First-principles data

Task: estimate the r2SCAN+rVV10 result for the band of the Mo-Cl stretch of Cl bonded to Mo (mixed with the skeletal bend at Mo bonded to Cl, two O and Si; one mode per cell) at the reacting site after the step Si-H* + MoO2Cl2 → Si-MoO2Cl* + HCl on Si(100)-(2×1) with the dangling bond of each dimer atom saturated by H (simulation cell of 1.2 nm²) (remark: the product may have lower forms).
Answer: harmonic wavenumber 437 cm-1 and harmonic wavenumber with D in place of H 437 cm-1

Task: estimate the DFT (PBEsol) result for the band of the Si-N stretch of NH2 bonded to Si (mixed with the motion of the slab's own bonds; rock of NH2 bonded to Si; 2 modes per cell) at the reacting site before the step N-H* + HfCl4 → N-HfCl3* + HCl on α-cristobalite SiO2(101) with 4.9 NH2 per nm² (1.6 nm² cell) (remark: such values missed their lab check in r2SCAN+rVV10; one of several forms of this termination).
Answer: harmonic wavenumber (intensity-weighted mean) 873 cm-1

Task: estimate the PBEsol at r2SCAN's lattice result for B on Si's site next to C on N's site in beta-Si3N4 (space group P63/m) (charge +1, C1 symmetry, local vibrational mode: the 2nd highest of 3) (remark: may lie within the host's longitudinal optical band).
Answer: harmonic wavenumber 1137 cm-1

Q: What does DFT (PBEsol) give for the band of the symmetric N-C stretch of CH3 bonded to N (mixed with the rock of CH3 bonded to N; one mode per cell) at the reacting site after the step SiMe3(NMe2) → SiMe3* + NMe2* on bare (1̄11) surface of monoclinic HfO₂ (simulation cell of 1.3 nm²) (remark: such values missed their lab check in r2SCAN+rVV10; the product may have lower forms)?
A: The harmonic wavenumber is 890 cm-1.